Formula  Symmetry  Functional  Result
PtAlO2  R-3m  DFT (r2SCAN)  average volume per atom 10.4 Å3/atom
Rb₃TaS₄  Pnma, No. 62  hybrid DFT (HSE06)  calculated smallest direct gap 3.83 eV